SnGeSi6 [I-4, tetragonal] (-1.2% biaxial strain in the (100) plane) was studied in MACE-MPA-0 (machine-learned potential), where its strain energy per atom equals 2.493 meV per atom and its average in-plane stress (σ_xx + σ_yy)/2 (tensile > 0) equals -1.472 GPa.